Calculated properties

With DD-r2SCAN, we obtain for a P-for-Al substitution in sapphire (Al₂O₃) (M_tot = 1 μ_B at q = +1, M_tot = 0 μ_B at q = 0) (remark: one charge is never the lowest (negative U); from an extrapolated curve; such barriers missed their lab check, and real ones can be far lower) a classical electron trapping barrier from configuration-coordinate potential energy curves, defect charge +1 before capture of 0.90 eV. Calculations on gaseous Zr(OMe)4(CO)⁺ (doublet, cation of: carbonyltetramethoxozirconium) with ωB97X-D3(BJ) yield a ZPE of 4.675 eV. Calculations on a Ga atom (bonded to 4 O; 3.94 Å from the defect) at an O vacancy (charge 0; the missing O was bonded to 2 In and 2 Zn; nearest metals Zn at 1.6 Å, Zn at 1.7 Å, In at 1.9 Å, In at 2.6 Å and Ga at 3.4 Å) in amorphous In-Ga-Zn-O (In:Ga:Zn = 2:1:2) with LAK on r2SCAN geometries (remark: such values missed their lab check; a learned potential made the glass) yield a ⁷¹Ga quadrupolar coupling constant C_Q of -9.0 MHz. Calculations on the reaction Ru(tmm)(CO)3 → C7H5O3Ru* + H* (by C-H scission; Ru(tmm)(CO)3 = tricarbonyl(trimethylenemethane)ruthenium) at a full inhibitor layer of pyridine (bound by pyridine → pyridine*; 2.5 per nm²) on bare Ru(0001) (1.57 nm² cell, gas at 10 Pa) with transition-state theory on optB88-vdW//r2SCAN+rVV10 (remark: not checked against measurements; an unconfirmed saddle; assumes that the H is carried off; the inhibitors move aside, over an unknown barrier; with estimated vibrations) yield a log10(net TOF / s⁻¹) at 150 °C, without competing reactions of -7.5, a log10(net TOF / s⁻¹) at 250 °C, without competing reactions of -6.3 and a log10(net TOF / s⁻¹) at 350 °C, without competing reactions of -5.5. With ωB97M-V//ωB97X-D3(BJ), we obtain for the gas-phase reaction MoOCl4 + cyclo[OSiH2OSiH2OSiH2] → MoO(OSiH2OSiH2OSiH2Cl)Cl3 (second reactant: a molecular model of a siloxane ring of three Si; surface modeled: silica) (remark: not checked against measurements) an enthalpy of the singlet transition state relative to the separated reactants at 298 K of 61.2 kJ/mol. With PBEsol (partly with r2SCAN force constants) + T-matrix and Boltzmann transport, we obtain for a Sc-for-Ga substitution in beta-Ga₂O₃ (Ga(oct) site, charge state 0, [defect] = 1 × 10²⁰ cm⁻³, directional average) (remark: the same calculation in r2SCAN missed its lab check) a phononic thermal conductivity kph at 200 K of 27.3 W/m-K, a phononic thermal conductivity kph at 400 K of 11.9 W/m-K and a phononic thermal conductivity kph at 600 K of 7.72 W/m-K. Calculations on the bcc Ta/fcc Cu heterointerface with Ta(110) ∥ Cu(111) as the contact planes (layer sequence from the bottom, lattice-matched with 10:14 surface cells, maximum strain of 1.6%, close-packed rows rotated 9° from the crystal below, about 50% of atoms randomly exchanged between the two boundary planes, most stable of 3 small samples) with r2SCAN meta-GGA (remark: this method missed its lab check; the mixing is imposed, and needn't be stable) yield a work of adhesion of copper on tantalum, including the energy of demixing of 2.61 J/m². With HSE06 hybrid DFT, we obtain for nitrogen substituting for oxygen in amorphous indium gallium zinc oxide (In:Ga:Zn = 5:1:3) (EF at CBM, vs. ½N₂ and ½O₂, original O-site coordination: 1 Ga (1.85 Å) + 2 Zn (1.94, 1.95 Å)) (remark: a learned potential made the glass; not checked against measurements, and a related check on crystals missed; one site in one model) a defect formation energy, q = +1 of 5.12 eV and a defect formation energy, q = -1 of 3.62 eV. With HSE06 at r2SCAN's lattice, we obtain for a C-for-Si substitution adjacent to an O-for-N substitution in β-Si₃N₄ (charge -1, C1 symmetry, local vibrational mode: the highest of 2, mainly a stretch of N-C, in a phonon gap) (remark: its lab check passed, but had no case like this) a harmonic vibrational frequency of 848 cm^-1. Calculations on the gas-phase dissociative electron attachment e⁻ + B(vinyl) → B⁻ + C2H3 with ωB97M-V//ωB97X-D3(BJ) (remark: not checked against measurements) yield a thermodynamic energy threshold E_thr at 0 K of 4.03 eV. With rev-vdW-DF2//r2SCAN+rVV10, we obtain for a full inhibitor layer of acetylacetone (enol) (bound by Hacac → C5H7O2* + ½ H2) on clean W(110) surface (lateral cell area 1.48 nm², 2.7 molecules per square nanometre) (remark: r2SCAN+rVV10 missed its lab check on layers' densities and losses; this form may be reached only by further steps) a mean ΔE_rxn per molecule of -2.88 eV and a reaction energy of re-inserting the least stable molecule into the layer of -2.56 eV. With optB88-vdW//rev-vdW-DF2, we obtain for the reaction AlH3(N(CH3)3)* → AlH3* + N(CH3)3* on Al/Ni-terminated NiAl(110) precovered with 3.7 (Cp) per nm² (1.64 nm² cell) (remark: the same calculation in rev-vdW-DF2 missed its lab check on clean surfaces' barriers; only an estimate, as no saddle converged; the clean surface's cell may differ in width; the clean surface's value is doubtful) a change in transition-state energy from the clean surface, with both energies relative to the gas of 0.61 eV.